Calculated properties

Calculations on migration of the tantalum interstitial in titanium monosilicide (space group Pnma, #62) (axes b < c < a) with r2SCAN meta-GGA yield a Bader charge of Ta (at the transition state) of -0.18 e, a magnetic moment of Ta (at the transition state) of 0 μB, a relaxation volume (at the transition state) of 28.0 Å³, a shortest Ta-Ti distance (at the transition state) of 2.14 Å and a shortest Ta-Si distance (at the transition state) of 2.43 Å.
With r2SCAN on r2SCAN+rVV10 geometries, we obtain for a surface Ta atom (bonded to 3 N, and to O and 2 C of the adsorbate; 0.1 Å above the adsorbate-free surface's top heavy atom) beside reacted Mo(CO)6 (split into C5MoO5 (on Ta) and CO (on Ta)) on bare θ-TaN(0001), ending in Ta (coverage 1.12 per nm²) (remark: the surface is metastable, as it has a lower form; other products may be lower) a Bader charge of Ta (ground state) of 1.50 e and a Bader charge of Ta (with the core hole, counting its charge) of 0.99 e.
Calculations on a Ta atom (bonded to 1 O at 2.04 Å and 5 N at 2.07 to 2.31 Å; bonded to the added O; 2.1 Å into the electrode from the electrode's outer plane) at interstitial O (3.3 Å into the electrode from the electrode's outer plane) in a stack of TaN(001)/amorphous SiO2/TaN(001) with an excess of 4.0 O atoms nm⁻² with r2SCAN meta-GGA (remark: one small model of the interface; includes a wider rearrangement of the stack) yield a Bader charge of Ta (ground state) of 2.00 e.
Calculations on Ta adatom on freestanding pristine 1H-WSe2 monolayer, biaxially stretched by 4% (where it lands) with r2SCAN+rVV10 yield a Bader charge of Ta of 0.78 e, a Hirshfeld moment of Ta of 2.92 μB, a net spin moment of 5 μB, a shortest Ta-Se distance of 2.52 Å and a shortest Ta-W distance of 3.06 Å.